compound & symmetry & system & method & result \\
\hline
NiTa$_2$Ge$_2$ & C2/m, monoclinic & - & SevenNet-l3i5 (machine-learned potential) & shear modulus (Hill average) 38.47 GPa; Young's modulus (Hill average) 108.0 GPa; Poisson's ratio (Hill average) 0.403; longitudinal speed of sound in a polycrystal 4.407 km/s; transverse speed of sound in a polycrystal 1.776 km/s; elastic Debye temperature 240.6 K \\
L10 PtMn & - & +2.25% uniaxial strain along [100] & HSE & net magnetic moment 0.00 μB per atom \\
RbHg$_2$ScTe$_4$ & I222, orthorhombic & +0.75% shear strain between [010] and [100] & HLE16 & computed smallest direct gap 1.682 eV \\
FePt$_2$Ni & P4/mmm, tetragonal & +1.5% biaxial strain in the (001) plane & LDA (VWN) & net magnetic moment 1.16 μB per atom \\